DFT results

CaLaTi4Ir6 (I4/mmm) / vdW-DF (remark: doubtful: it includes the strain energy of another functional's geometry) / alloy formation enthalpy from the P4/mmm parent compounds CaTi$_{2}$Ir$_{3}$ and LaTi$_{2}$Ir$_{3}$: -2.021 meV atom⁻¹